Simulation summary

| Crystal | System | Method | Remark | Result |
|---|---|---|---|---|
| the gas-phase dissociative electron attachment e⁻ + TiI3 → TiI2⁻ + I | - | ωB97M-V//ωB97X-D3(BJ) | not checked against measurements; unsure, as CCSD(T) disagrees; a ground state's spin is unsure | thermochemical onset at 0 K 0.94 eV |
| amorphous In-Ga-Zn oxide (In:Ga:Zn = 4:2:3) | O atom (bonded to 4 In at 2.12 to 2.27 Å), defect-free, quenched sample 4 | LAK on r2SCAN geometries | such values missed their lab check; a learned potential made the glass | ¹⁷O quadrupolar coupling constant C_Q -3.26 MHz |